Calculated properties

crystal, space group, system, functional, remark, solution energy of Sc relative to bulk Sc and bulk Ta [eV]
TaN, "P-6m2, hexagonal", Sc incorporated on the Ta sublattice, r2SCAN meta-GGA, not checked against measurements, -0.07